Computed values

[r2SCAN + Landauer transport] Mg at the Σ7(321)[-111] symmetric tilt GB in fcc Cu, substituting for Cu, 4.18 solute atoms per nm² (remark: this method missed its lab check on pure metals' clean boundaries; the solute changed the boundary's structure; may not be converged): increase in resistance-area product over the clean boundary = -0.006 fΩ m², resistance–area product (RA) = 0.151 fΩ m², 1 − T̄ (T̄ = mean electron transmission probability) = 14.7 %, Landauer conductance per unit area = 0.9765 ×10¹⁵ S/m²
[LAK + Landauer transport] Ag at the Σ5 (310)[001] symmetric tilt grain boundary in fcc Ir, substituting for Ir, 4.28 solute atoms per nm² (remark: the same calculation in r2SCAN missed its lab check on pure metals' clean boundaries; the solute changed the boundary's structure; may not be converged): increase in resistance-area product over the clean boundary = 0.024 fΩ m², resistance–area product (RA) = 0.844 fΩ m², 1 − T̄ (T̄ = mean electron transmission probability) = 63.0 %, Landauer conductance per unit area = 0.7462 ×10¹⁵ S/m²
[LAK + Landauer transport] Mg impurity in a Σ5(001) twist boundary of FCC Rh, substituting for Rh, 1.38 solute atoms per nm² (remark: the same calculation in r2SCAN missed its lab check on pure metals' clean boundaries; may not be converged): increase in resistance-area product over the clean boundary = 0.060 fΩ m², resistance–area product (RA) = 0.435 fΩ m², 1 − T̄ (T̄ = mean electron transmission probability) = 51.1 %, Landauer conductance per unit area = 1.174 ×10¹⁵ S/m²
[PBEsol + Landauer transport] Ta substituting for Sc at the Σ5 (310)[001] symmetric tilt grain boundary in L12 Al3Sc, 0.95 solute atoms per nm² (remark: the same calculation in r2SCAN missed its lab check on pure metals' clean boundaries; may not be converged): increase in resistance-area product over the clean boundary = -0.010 fΩ m², resistance–area product (RA) = 1.75 fΩ m², 1 − T̄ (T̄ = mean electron transmission probability) = 50.4 %, Landauer conductance per unit area = 0.2881 ×10¹⁵ S/m²
[LAK + Landauer transport] Mo at the Σ3 (111)[1-10] symmetric tilt grain boundary in bcc W, substituting for W, 1.44 solute atoms per nm² (remark: the same calculation in r2SCAN missed its lab check on pure metals' clean boundaries; may not be converged): increase in resistance-area product over the clean boundary = 0.010 fΩ m², resistance–area product (RA) = 1.68 fΩ m², 1 − T̄ (T̄ = mean electron transmission probability) = 55.3 %, Landauer conductance per unit area = 0.3292 ×10¹⁵ S/m²
[PBEsol + Landauer transport] Ag at the (11-21)[1-100] symmetric tilt grain boundary in hcp Ru, substituting for Ru, 4.77 solute atoms per nm² (remark: the same calculation in r2SCAN missed its lab check on pure metals' clean boundaries; may not be converged): increase in resistance-area product over the clean boundary = 0.305 fΩ m², resistance–area product (RA) = 0.702 fΩ m², 1 − T̄ (T̄ = mean electron transmission probability) = 52.4 %, Landauer conductance per unit area = 0.7453 ×10¹⁵ S/m²
[LAK + Landauer transport] Ru-substituted Σ5 (210)[001] STGB (Al site) of CsCl-type NiAl, 5.45 solute atoms per nm² (remark: the same calculation in r2SCAN missed its lab check on pure metals' clean boundaries; may not be converged): increase in resistance-area product over the clean boundary = 0.532 fΩ m², resistance–area product (RA) = 1.38 fΩ m², 1 − T̄ (T̄ = mean electron transmission probability) = 58.4 %, Landauer conductance per unit area = 0.4219 ×10¹⁵ S/m²
[r2SCAN + Landauer transport] Cu-substituted Σ5 (210)[001] STGB (Ru site) of CsCl-type RuAl, 0.84 solute atoms per nm² (remark: this method missed its lab check on pure metals' clean boundaries; the solute hardly binds there; the solute's site lies off the boundary plane; may not be converged): increase in resistance-area product over the clean boundary = 0.12 fΩ m², resistance–area product (RA) = 1.93 fΩ m², 1 − T̄ (T̄ = mean electron transmission probability) = 72.1 %, Landauer conductance per unit area = 0.3731 ×10¹⁵ S/m²
[LAK + Landauer transport] Ni-decorated Σ17 [001](530) symmetric tilt GB of bcc-Mo, substituting for Mo, 3.46 solute atoms per nm² (remark: the same calculation in r2SCAN missed its lab check on pure metals' clean boundaries; may not be converged): increase in resistance-area product over the clean boundary = -0.107 fΩ m², resistance–area product (RA) = 0.830 fΩ m², 1 − T̄ (T̄ = mean electron transmission probability) = 49.0 %, Landauer conductance per unit area = 0.5901 ×10¹⁵ S/m²